Computed values

formula & system & theory & remark & E − 0.875 E(perovskite PbTiO$_{3}$) − 0.125 E(perovskite PbZrO$_{3}$) [meV per formula unit] \\
\hline
perovskite PbTiO3 with 1 Zr for Ti in 8 formula units & stress-free & DFT-LDA & not checked against measurements; functionals give different forms of the perovskite cell & 26.4 \\